According to HSE06, interstitial O in HfO2 (Pca21) (remark: the host may rearrange around O_i(+2)) has a metastable ε(2+/+) − E_v of 1.09 eV and a metastable E_c − ε(2+/+) of 4.99 eV.

At the HSE06 level, Ge on Zr's site next to interstitial F in monoclinic ZrO2 (P21/c) (remark: Ge_Zr–F_i can rearrange into a lower defect) shows a metastable ε(+/0) − E_v of 0.24 eV, a metastable E_c − ε(+/0) of 4.97 eV, a metastable ε(-/2-) − E_v of 4.22 eV, a metastable E_c − ε(-/2-) of 0.99 eV, a metastable ε(2-/3-) − E_v of 3.47 eV and a metastable E_c − ε(2-/3-) of 1.73 eV.